With PBEsol, we obtain for Mn5Ge (P-3m1, trigonal) a lowest Γ-point phonon frequency excluding acoustic modes (imaginary reported as negative) of 112.4 cm⁻¹.
Calculations on PbBi2ZrO6 (R3, rhombohedral) with PBEsol yield a lowest Γ-point phonon frequency excluding acoustic modes (imaginary reported as negative) of 76.58 cm⁻¹, a mean high-frequency relative permittivity of 6.756, a long-wavelength index of refraction (isotropic average) of 2.599 and a linear birefringence (e-ray index minus o-ray index) of -0.123.
Calculations on Sn5Si3 (Cm, monoclinic) with HSE06 yield a lowest Γ-point phonon frequency excluding acoustic modes (imaginary reported as negative) of 44.49 cm⁻¹.
With PBEsol, we obtain for LaRhF6 (R-3, rhombohedral) a lowest Γ-point phonon frequency excluding acoustic modes (imaginary reported as negative) of 73.89 cm⁻¹, a mean high-frequency relative permittivity of 2.690 and a long-wavelength index of refraction (isotropic average) of 1.640.
With PET-OMAD-S (machine-learned potential), we obtain for Nb4Mo (I4/m) (-1% biaxial strain in the (001) plane) a lowest Γ-point phonon frequency excluding acoustic modes (imaginary reported as negative) of 137.6 cm⁻¹.
Calculations on IrIn6 (P4/mmm, tetragonal) (at 2 GPa) with MACE-MPA-0 (machine-learned potential) yield a lowest Γ-point phonon frequency excluding acoustic modes (imaginary reported as negative) of 36.41 cm⁻¹.
With HSE06, we obtain for Ta3Mo3Pt2 (R32) a lowest Γ-point phonon frequency excluding acoustic modes (imaginary reported as negative) of 79.82 cm⁻¹.
With r²SCAN, we obtain for Ba2SnS4 (Ama2, orthorhombic) a lowest Γ-point phonon frequency excluding acoustic modes (imaginary reported as negative) of 38.17 cm⁻¹, a mean high-frequency relative permittivity of 4.607 and a long-wavelength index of refraction (isotropic average) of 2.146.